Calculations on GaBAs2 (P-4m2) (at 4 GPa) with PET-OMat-S (machine-learned potential) yield an average volume per atom of 18 Å³ per atom. Calculations on ordered Ga1.5Al0.5NP (P3m1) (biaxial ε∥ = +2%, (11-20) plane) with DFT (PBEsol) yield an average volume per atom of 16 Å³ per atom. With MACE-MPA-0 (machine-learned potential), we obtain for MgB2TiO6 (R-3) an average volume per atom of 9 Å³ per atom. With DFT (PBE), we obtain for SnZnO2 (P3m1) an average volume per atom of 16 Å³ per atom. With PET-OMat-S (machine-learned potential), we obtain for InGaNSb (P3m1) (biaxial ε∥ = +0.5%, (0001) plane) an average volume per atom of 23 Å³ per atom. With DFT (PBEsol), we obtain for TiRuO4 (P21/c) (at 10 GPa) an average volume per atom of 9 Å³ per atom. With SCAN, we obtain for GaBP2 (P3m1) an average volume per atom of 16 Å³ per atom. Calculations on anti-Ruddlesden–Popper Ca4Bi2O (-3% strain applied along the [001] axis) with MACE-MPA-0+D3(BJ) (machine-learned potential) yield an average volume per atom of 26 Å³ per atom. With DFT (PBEsol), we obtain for Au3In3N2Sb2 (P4mm) an average volume per atom of 20 Å³ per atom. With DFT (PBEsol), we obtain for MnFe2Co2Ni7 (P-4m2) an average volume per atom of 11 Å³ per atom. Calculations on ordered CsNiCl1.5I1.5 (Cm) (without spin polarization) with DFT (PBE) yield an average volume per atom of 33 Å³ per atom. Calculations on Hf2ZrSnO8 (P1) (+1.6% strain applied along the [001] axis) with vdW-DF-C09 yield an average volume per atom of 12 Å³ per atom.